ordered AlSe$_{0.5}$S$_{0.5}$, isolated sheet
functional: DFT (PBEsol)
formation energy per atom: -0.8 eV atom⁻¹

Ba2RuCoO6 in P3m1
functional: PBE+U
cell parameter a: 5.761 Å
lattice parameter c: 14.16 Å

Ru3Ir in Pmm2, +4.5% biaxial strain in the (001) plane
functional: DFT (PBE)
remark: doubtful
mean magnitude of the group velocity on the Fermi surface: 4.834 10⁵ m/s

Mg2CdZn2Te5 in Imm2
functional: DFT (r2SCAN)
remark: without LO-TO splitting
top zone-centre optical mode: 296 cm⁻¹